{"compound": "CaMgCo2N2", "space_group": "P-4m2, tetragonal", "method": "DFT (PBEsol)", "largest atomic magnetic moment [μB]": 0.67, "Js [T]": 0.00, "magnitude of the spin polarization at the Fermi level [%]": 0.00, "energy gain of the FM state over the most stable alternative spin configuration [meV per magnetic atom]": -9}
{"compound": "double perovskite La2NiRuO6", "method": "r²SCANh", "largest atomic magnetic moment [μB]": 1.66, "Js [T]": 0.00, "energy gain of the FM state over the most stable alternative spin configuration [meV per magnetic atom]": -3}
{"compound": "LuCo2Zn4", "space_group": "I4/mmm, tetragonal", "method": "DFT (r2SCAN)", "largest atomic magnetic moment [μB]": 1.75, "Js [T]": 0.00, "magnitude of the spin polarization at the Fermi level [%]": 0.00, "energy gain of the FM state over the most stable alternative spin configuration [meV per magnetic atom]": -19}
{"compound": "BiTiO3", "space_group": "P4mm, tetragonal", "method": "r²SCAN+U+rVV10", "largest atomic magnetic moment [μB]": 0.56, "Js [T]": 0.16, "magnitude of the spin polarization at the Fermi level [%]": 74, "energy gain of the FM state over the most stable alternative spin configuration [meV per magnetic atom]": 4}